Calculated properties

Q: What does HSE06 give for vacant O site near the boundary between non-crystalline La₂O₃ and non-crystalline HfO₂ (0.5 Å into the amorphous La2O3 from interface 1, total charge 0, reaction: the O vacancy + H2 → 2 H on its cations) (remark: one path at one site in one model; the H2 is bound to the site; a doubtful saddle; no saddle lies above both ends; not checked against measurements)?
A: The energy of the transition state relative to the neutral site alone and H2 in the gas is 0.29 eV.